DFT results

Ag5F3Br2 (100) surface [C2/m], 15.4 Å thick film by PBEsol -> surface energy 0.35 J/m2